Computed values

Calculations on Sb substituting for Ta in NiTa2O6 (P42/mnm) (1 in 8) with r²SCAN+rVV10 yield a calculated largest energy gap near the Fermi level of 2.444 eV and a calculated highest occupied to lowest unoccupied eigenvalue gap of 2.444 eV.